GGA-PBE run on Zn2CoTi3Zr3 (space group P-62m, no. 189) finished: E_form = -0.20 eV atom⁻¹
r²SCAN run on AlHSe (space group P2_1/m, no. 11) finished: E_form = -0.59 eV atom⁻¹
r²SCAN+rVV10 run on molybdite (MoO3) finished: E_form = -2.07 eV atom⁻¹; vs measured: formation enthalpy -180.3 kcal/mol (orthorhombic MoO3 type, 298 K)
GGA-PBE run on Hf2GeO6 (space group C2/c) finished: E_form = -2.74 eV atom⁻¹